First-principles data

Compound  Symmetry  Case  Method  Remark  Result
Cd₆Ag₂Ga  P3̄m1, #164  -  PET-MAD-S 1.6 (machine-learned potential)  -  lowest optical-branch frequency at the BZ center (negative for an imaginary mode) 18.89 cm-1
Ba₂CoZnO₂S₂  P3m1, #156  ε_biax = +2.4% in the (0001) plane  HSE  -  theoretical energy band gap 2.7 eV
rhombohedral BiAlO3  R3c  -0.5% biaxial strain in the (11-20) plane  r²SCAN+D4  -  theoretical minimum direct band gap 3.494 eV
C₃₀H₂₀  P1̄, #2  at 1 gigapascals  HISS  doubtful  me* 2.72 m0
MoCo₅  Cmmm, #65  -  r²SCAN  -  net magnetic moment μ 1.1 μ_B/atom
CsIH6  R-3m  -  MS1  -  E_f 0.6 eV per atom
TmMn2Ge2  I4/mmm  +3% biaxial strain in the (110) plane  GGA-PBEsol  -  volume per atom 17 Å³ per atom
MgZnPbMnO₆  R3, #146  -  GGA-PBEsol  -  volume per atom 11 Å³ per atom
Sc2H2IBr3  P3m1  -  HSE06+D3  -  me* 1.53 m0
Mg₃Pb₄S₃Se₄  R3m, #160  -  OFR2  -  orientationally averaged effective hole mass (harmonic average) 0.268 m0
PbGeSeO₆  P312, #149  -  LDA  -  theoretical energy band gap 1.5 eV
ZrCu₃S₄  P4̄3m, #215  ε_biax = -1.5% in the (001) plane  r²SCAN  -  theoretical energy band gap 0.0 eV
MgNa₂SnTe₄  I4̄, #82  -  GGA-PBEsol  -  elastic stiffness coefficient c44 7.43 GPa
Zr₈Ir₅RhMn₂  Cm, #8  -  HSE  -  theoretical energy band gap 0.0 eV
BeCu₂GeS₄  I4̄, #82  -  LAK  -  strong-absorption onset (α = 10 μm⁻¹) 2.277 eV; optical reflectance for 589 nm light 27.50 %; refractive index at a wavelength of 589 nm 3.200; 589 nm extinction coefficient 0.126; refractive index at a wavelength of 193 nm 2.302; 193 nm extinction coefficient 1.237
Sn4Se5S  C2/m  -  MACE-MPA-0 (machine-learned potential)  -  K0 25 GPa